{"formula": "a-InGaZnO4 at a low density of 5.24 g/cm³", "case": "Ga atom (bonded to 4 O; 2.98 Å from the defect) at interstitial H (charge +1; as a hydroxyl; nearest metals Ga at 2.5 Å, Zn at 2.7 Å, In at 2.9 Å, Ga at 3.0 Å and In at 3.0 Å)", "xc": "r²SCAN", "remark": "such values missed their lab check; a learned potential made the glass", "NQCC C_Q for Ga-71 [MHz]": -21.9, "asymmetry parameter η of the electric field gradient tensor": 0.61}